{"compound": "Ti3MoRu2", "space_group": "P4/mmm", "system": "Ru-site Fe, substitution level 1/8", "method": "HSE06", "substitution energy [eV]": 2.24}
{"compound": "BaYAgTe3", "space_group": "Cmcm", "system": "Ba-site Cs, substitution level 1/6", "method": "PBEsol", "substitution energy [eV]": 2.09}